At the RPBE on rescaled PBEsol geometries level, the Mo impurity on the (0001) surface of Ru (ruthenium) (P6₃/mmc) (unreconstructed, B-type step (close-packed, triangular microfacet) on the vicinal (01-19) surface, mean terrace width 10.5 Å, alternating A and B steps, one Mo per 8.1 Å of step edge, relative to Mo substituting for a surface-layer Ru atom at the terrace centre) (remark: not checked against measurements) shows a site energy (in place of a step-edge Ru atom) of 0.05 eV, a site energy (in place of a top-layer Ru atom at the step's foot) of -0.19 eV, a site energy (attached to the step as an adatom, with the extra Ru atom at the bulk's energy) of 0.64 eV and a site energy (as an adatom on the terrace, with the extra Ru atom at the bulk's energy) of 1.31 eV.

According to r²SCAN-D4//ωB97X-D3(BJ), the gas-phase reaction Ru(cyclo[CHCHCHCHN])(EtCp) + SiH(NH2)3 → RuH(EtCp) + Si(NH2)3(cyclo[NCHCHCHCH]) (second reactant: a molecular model of a hydride on nitride; surface modeled: silicon nitride) (remark: not checked against measurements; the saddle lies below the separated products; another of the model's groups binds in the highest saddle, which may lie too low) has an activation enthalpy at 298 K (from separated reactants, singlet path) of 47.8 kJ/mol.

At the RPBE on rescaled r²SCAN geometries level, a free-standing 1.34 nm thick (010) film of NiSi (Pnma) (8 atomic layers, 300 K, current along [001]) (remark: not checked against measurements) shows a ballistic conductance per width (Fermi level shifted by -0.2 eV) of 6.55 G₀/nm, a ballistic conductance per width (Fermi level shifted by -0.1 eV) of 7.52 G₀/nm, a ballistic conductance per width (Fermi level shifted by +0.1 eV) of 7.66 G₀/nm and a ballistic conductance per width (Fermi level shifted by +0.2 eV) of 7.33 G₀/nm.

At the r²SCAN+rVV10 level, the 180° domain wall on (21-30) in wurtzite Al0.630Sc0.370N (an IDB* with a kink every 2½ cells, whose step moves those kinks, one random arrangement of 216 sites) shows a lattice constant a (of a single domain) of 3.280 Å and a lattice constant c (of a single domain) of 4.997 Å.

According to HSE06 ΔSCF on r²SCAN+rVV10 geometries, a surface Ti atom (bonded to 5 O, and to O of the adsorbate; 0.8 Å below the adsorbate-free surface's top heavy atom) beside reacted MoOCl4 (split into Cl3MoO (on O and Ti) and Cl (on Ti)) on TiO₂(101) (anatase, clean surface) (0.86 nm⁻² coverage) (remark: its lab check passed, but had no case like this; its calibration, in a metal, may not carry over; other products may be lower; less sure for a transition metal in a compound) has a core-level Ti 2p3/2 binding energy (from the vacuum level of the adsorbate-free surface, calibrated to one measured line) of 463.53 eV.

At the r²SCAN-D4//PBE0-D3(BJ) level, the gas-phase reaction Zn(NHtBu)2 → Zn(NHtBu) + NHtBu (remark: not checked against measurements) shows a bond dissociation enthalpy at 298 K of 308.9 kJ/mol.

According to transition-state theory on optB88-vdW//r²SCAN+rVV10, the reaction Hf(MeCp)2Me(OMe) → Hf(MeCp)2(OMe)* + Me* (Hf(MeCp)2Me(OMe) = methoxo(methyl)bis(methylcyclopentadienyl)hafnium) at a full inhibitor layer of pyridine (bound by pyridine → C5H4N* + ½ H2; 4.7 per nm²), less one molecule per cell, on pristine W(110) (A = 1.48 nm², P = 10 Pa) (remark: not checked against measurements; a product has no bond to the surface, and might desorb; the product can fall back, so it assumes a further step that takes 1 s; with estimated vibrations) has a log10 of the net rate per site in s⁻¹, ignoring competing reactions (150 °C) of -18.0, a log10 of the net rate per site in s⁻¹, ignoring competing reactions (250 °C) of -16.9 and a log10 of the net rate per site in s⁻¹, ignoring competing reactions (350 °C) of -16.9.

At the PW6B95-D3(BJ)//ωB97X-D3(BJ) level, the product adduct in the gas-phase ligand-exchange reaction of NbBr₅ with Al(CH₃)₂Cl to give NbBr₄Cl and Al(CH₃)₂Br (spin multiplicity 1) (remark: not checked against measurements) shows an enthalpy at 298 K relative to the separated reactants of -90.3 kJ/mol.

According to r2SCAN, an O atom (bonded to 2 Ga and 1 Zn; 3.87 Å from the defect) at an O vacancy holding one H (charge -1; as H on metal; the missing O was bonded to 2 In and 1 Zn; nearest metals In at 1.6 Å, In at 1.8 Å, Zn at 2.2 Å, Zn at 2.6 Å and In at 3.4 Å) in amorphous InGaZnO4 of low density (5.24 g/cm³) (remark: not checked against measurements; a learned potential made the glass; metals trap two of the electrons, and in HSE06 such forms are almost never as stable as charge +1; without the cell's charged background, about 0.2 eV higher per unit of positive charge; with the core hole its sign may differ) has an initial-state O 1s binding-energy shift (relative to its element's mean in the defect-free film) of -0.48 eV and an initial-state O 1s binding-energy shift (relative to the same atom without the defect) of 0.13 eV.

At the r²SCAN+rVV10 level, CF₄/Si(100)-(2×1)-H (one H bonded to each dimer atom) (not dissociated, surface concentration 0.85E14 cm-2) (remark: not checked against measurements) shows an adsorption energy (negative if bound) of -0.18 eV.

According to HSE06-D3(BJ)//r²SCAN+rVV10, the reaction H2(g) + Br* → H* + HBr(g) (exchange with a surface group; the two bonds swap partners) at a surface Ge atom on Br-covered Ge(111) (1.25 nm² cell) (remark: not checked against measurements; a higher saddle may lie on the way) has an activation barrier (from the adsorbed state) of 1.58 eV, a transition-state energy (relative to the separated reactants) of 2.13 eV, a reverse barrier (from the adsorbed products) of 1.70 eV and an overall barrier (largest rise from any state to a later one, desorption included) of 2.13 eV.

At the TASK level, defect complex of an oxygen vacancy and an added hydrogen atom near the a-SiO₂/a-InGaZnO₄ heterointerface (z = 3.3 Å into amorphous InGaZnO₄, with z = 0 at interface 1) (remark: one site in one model; the glass itself may hold the carrier; the passivant doesn't stay bonded at the defect; includes a wider rearrangement of the stack; its depth differs with its charge; the same calculation in HSE06 missed its lab check) shows a transition level above valence band of amorphous InGaZnO4 (+3/+1) of 1.84 eV.

At the HSE06 + transition-state theory with r²SCAN prefactors level, an O vacancy in amorphous Ga-Zn oxide (Ga:Zn = 2:1) (mean over sites) (remark: a learned potential made the glass; not checked against measurements; in r2SCAN it would probably ionise first at most sites; a larger cell would probably lower r2SCAN's barrier at some sites) shows a log10 of the lowest-barrier hop's rate per second (charge 0, the vacancy moves, at 100 °C) of -10.6, a log10 of the lowest-barrier hop's rate per second (charge 0, the vacancy moves, at 250 °C) of -3.6 and a log10 of the lowest-barrier hop's rate per second (charge 0, the vacancy moves, at 400 °C) of 0.3.

At the PBEsol level, LuAgSn (P-62m) (r2SCAN structure) shows a ballistic conductance per area (across the (0001) plane) of 0.152 ×10¹⁵ S/m², a ballistic conductance per area (across the (10-10) plane) of 0.0894 ×10¹⁵ S/m², a ballistic conductance per area (across the (11-20) plane) of 0.0872 ×10¹⁵ S/m² and a ballistic conductance per area (across the (10-11) plane) of 0.139 ×10¹⁵ S/m².

According to r2SCAN, the (Ge_Ga–Hᵢ) defect complex in GaN (gallium nitride) (charge 0, Cs symmetry, local vibrational mode: the 3rd highest of 3) has an isotope shift of the harmonic wavenumber (D in place of the defect's H) of -335.4 cm-1 and a harmonic H/D wavenumber ratio (D in place of the defect's H) of 1.358.

According to r²SCAN+rVV10, bare Al(111) following bromine adsorption, 1.2 × 10¹⁴ cm⁻² Br added (0.83 nm² surface cell) has a mean Bader charge before the modification (surface Al bonded to 1 Br of the added atoms) of 0.01 e, a mean Bader charge after the modification (surface Al bonded to 1 Br of the added atoms) of 0.76 e, a mean length of the intact back bonds to Al before the modification (surface Al bonded to 1 Br of the added atoms) of 2.833 Å and a mean length of the intact back bonds to Al after the modification (surface Al bonded to 1 Br of the added atoms) of 2.925 Å.

At the ωB97X-D3(BJ) level, gaseous SeCl(OEt)⁻ (doublet, anion of: chloro(ethoxo)selenium) shows a Se-Cl distance of 2.624 Å, a Se-O distance of 1.872 Å and a Cl-Se-O angle of 162 degrees.

At the DD-r²SCAN level, the (B_Al–v_N) defect complex in AlN (aluminum nitride) (ground-state configuration in each charge state) (remark: not checked against measurements) shows a transition level above valence band (+1/0) of 5.11 eV, a pressure coefficient of the transition level's height above the valence band (+1/0) of -1 meV/GPa and a pressure coefficient of the transition level's depth below the conduction band (+1/0) of 45 meV/GPa.

According to r2SCAN, the (11-20) twin boundary in WC-type TaN (remark: not checked against measurements) has a work of separation of 5.83 J/m².

At the r²SCAN molecular dynamics level, the recoil ejection of Pd from the surface of pristine Pd(110) (outermost palladium atom, bonded to 7 Pd neighbors in the surface, launched outward along the normal with 5.061 eV, 0.86 nm² surface cell at 0 K, one trajectory) shows a gain in potential energy (at 17.2 fs) of 0.52 eV, a gain in potential energy (at 36.91 fs) of 1.43 eV, a gain in potential energy (at 59.46 fs) of 2.32 eV, a gain in potential energy (at 81.36 fs) of 3.01 eV, a gain in potential energy (at 113 fs) of 3.69 eV and a gain in potential energy (at 148.98 fs) of 4.15 eV.

According to transition-state theory on optB88-vdW//r²SCAN+rVV10, the reaction [C6H6N]* + MoO2Cl2 → Cl* + [C6H6N]MoO2Cl at a full inhibitor layer of aniline (bound by aniline + OH* → C6H6N* + H2O; 4.5 per nm²) on amorphous Al2O3 with 7.2 OH per nm² (1.11 nm² cell, gas at 10 Pa) (remark: not checked against measurements; from a constrained structure, not a true saddle; one patch of a glass that a learned potential made; the constraint may raise the top; the slab has a lower form; with estimated vibrations) has a log10 of the net rate per site in s⁻¹, ignoring competing reactions (250 °C) of -11.6, a log10 of the net rate per site in s⁻¹, ignoring competing reactions (400 °C) of -9.1 and a log10 of the net rate per site in s⁻¹, ignoring competing reactions (550 °C) of -7.4.

At the HSE06+D3(BJ) level, an O dangling bond (one Al back-bond) near the a-Al₂O₃/1L-WSe₂ interface (z = 1.0 Å into amorphous Al₂O₃, with z = 0 at interface 2) (remark: one site in one model; one charge is only metastable; a nearby site is lower; a lower state of another sort isn't counted; the defect moves or rebonds away from this site; not converged with the cell's size; this method missed its lab check; includes rebonding) shows a mass-weighted displacement ΔQ between the charge states (+1/-1) of 27.4 amu^½ Å.

According to scalar-relativistic MP2, a free pair of neutral iron and strontium atoms (lowest-energy electronic solution found, vs. two non-interacting atoms) (remark: not checked against measurements; far from CCSD(T), as second order isn't enough) has an interaction energy (1.2 Å apart) of 35.23 eV, an interaction energy (1.3 Å apart) of 19.35 eV, an interaction energy (1.4 Å apart) of 9.678 eV and an interaction energy (1.5 Å apart) of 7.616 eV.

At the PBE0-D3(BJ)//ωB97X-D3(BJ) level, the gas-phase dissociative electron attachment e⁻ + SiCl3(acac) → SiCl3 + acac⁻ (acac: acetylacetonato) (remark: not checked against measurements) shows a thermochemical threshold energy at 0 K of 1.29 eV.

According to rev-vdW-DF2, an adlayer of SiCl on Si-terminated hexagonal MoSi2(10-11) (1.07 nm² cell) (remark: at best metastable in rev-vdW-DF2) has a work function (11.2 per nm²) of 5.66 eV and a mean Bader charge per adsorbate (11.2 per nm²) of -0.01 e.

At the r²SCAN+rVV10 level, TiCl₄ adsorbed on hydroxylated m-ZrO₂(001), 7.5 bridging OH nm⁻² (not dissociated, surface concentration 0.93E14 cm-2) (remark: not checked against measurements; at best metastable, as a reacted form is lower in r2SCAN+rVV10) shows an adsorption energy (negative if bound) of -2.15 eV.

According to LDA, a 3-layer stack of MoSi2N4 in AbBcBbA CaAbAaC AbBcBbA stacking (site order: bottom to top, uppercase = anion) (remark: not checked against measurements; the LDA lacks long-range dispersion) has an interlayer binding energy (per interface) of 9.09 meV/Å².

According to HSE06 on r²SCAN geometries, an O atom (bonded to 1 In and 3 Zn; 3.52 Å from the defect) at an O vacancy holding one H (charge -1; as H on metal; the missing O was bonded to 1 In and 3 Zn; nearest metals In at 1.4 Å, Zn at 1.8 Å, Zn at 2.1 Å, Zn at 2.7 Å and Zn at 3.3 Å) in a-In-Zn-O (cation ratio In:Zn = 1:3) (remark: such values missed their lab check; a learned potential made the glass; it may ionize in a larger cell; metals trap two of the electrons, and in HSE06 such forms are almost never as stable as charge +1; the sign means little, as η is near 1) has a quadrupole coupling C_Q of ¹⁷O of -2.48 MHz.

At the PBEsol ΔSCF on r²SCAN+rVV10 geometries level, a C atom (in C6H18HfN3; bonded to 3 H and N; one of 6 alike) of the adsorbed product of the step Si-H* + Hf(NMe2)4 → Si-Hf(NMe2)3* + HNMe2 on Si0.5Ge0.5(100)-(2×1), with one H on each dimer atom (coverage 0.82 per nm²) (remark: not checked against measurements; one random arrangement of the alloy; the product may have lower forms) shows a core-level C 1s binding-energy shift (relative to C bonded to 3 H and N in gaseous Hf(NMe2)4) of -0.20 eV.

At the ωB97X-D3(BJ) level, the gas-phase oxidative addition of SiH₄ to IrCl(CO)₃ to form IrH(SiH₃)Cl(CO)₃ shows a Si-H distance (broken bond, in the product) of 2.64 Å, a Si-H Mayer bond order (broken bond, in the product) of 0.10, a Ir-Si distance (new bond in the product) of 2.41 Å, a Ir-Si Mayer bond order (new bond in the product) of 0.74, a Ir-H distance (new bond in the product) of 1.61 Å and a Ir-H Mayer bond order (new bond in the product) of 0.77.

According to PBEsol, a (100) superlattice of anatase TiO2 and GeO2 (1 and 1 cation planes in turn, stress-free, space group P21/m, the ideal anatase cell's axes) (remark: the same calculation in r2SCAN+rVV10 missed its lab check) has a soft-mode frequency along a of 282 cm-1, a soft-mode frequency along b of 293 cm-1, a soft-mode frequency along c of 450 cm-1, a soft-mode share of the ionic permittivity along a of 0.39, a soft-mode share of the ionic permittivity along b of 0.56 and a soft-mode share of the ionic permittivity along c of 0.98.

According to RPBE ΔSCF on r²SCAN+rVV10 geometries, a C atom (bonded to 3 H and O) of intact adsorbed MeOH on bare NiAl(110) (coverage 1.08 per nm²) (remark: its lab check passed, but had no case like this) has a core-level C 1s binding energy (from the Fermi level, calibrated to one measured line) of 286.79 eV.